Simulation summary

Within r²SCAN ΔSCF, a Ga atom (with a share of the trapped electrons; neighbours O at 1.87, 1.90 and 1.93 Å; nearest metal In at 2.72 Å; 1.76 Å from the defect) at an O vacancy (charge 0; the missing O was bonded to 2 In and 2 Ga; nearest metals Ga at 1.8 Å, In at 1.9 Å, Ga at 2.4 Å, In at 2.6 Å and Ga at 3.4 Å) in low-density amorphous InGaZnO4 (5.53 g/cm³) (remark: not checked against measurements; a learned potential made the glass) is found to have a ΔBE(Ga 2p) relative to the Ga mean in the defect-free film of -0.89 eV. A Ga atom (with a share of the trapped electrons; neighbours O at 1.84, 1.87 and 1.98 Å; nearest metal Ga at 2.43 Å; 1.54 Å from the defect) at an O vacancy holding one H (charge -1; as H on metal; the missing O was bonded to 3 Ga; nearest metals Ga at 1.5 Å, Ga at 1.5 Å, Ga at 1.8 Å, Ga at 3.3 Å and Ga at 3.5 Å) in a-GaZnO (Ga:Zn = 5:1) was studied in LAK ΔSCF on r²SCAN geometries (remark: not checked against measurements; a learned potential made the glass; metals trap two of the electrons; without the cell's charged background, about 0.2 eV higher per unit of positive charge), where its ΔBE(Ga 2p) relative to the Ga mean in the defect-free film equals -0.43 eV.